Calculated properties

[r2SCAN] triclinic Na3Fe4O8 [#1]: ρ = 3.25 g cm⁻³, energy above the convex hull of competing phases = 53 meV/atom, cohesive energy Ec = 4.65 eV/atom
[HSE06] MgZn2BeTe4 [Pc]: calculated direct gap Eg^dir = 2.83 eV
[r²SCAN+rVV10] spinel cadmium aluminum selenide: magnetization M = 0.0 Bohr magnetons per atom
[PBE] Fe3GaAs [P-6m2]: largest atom-resolved magnetic moment = 2.30 μ_B, μ0M = 1.05 T, spin polarization ratio at the Fermi energy (absolute value) = 33 %, energy of the lowest non-ferromagnetic order relative to the ferromagnetic state = 67 meV per magnetic atom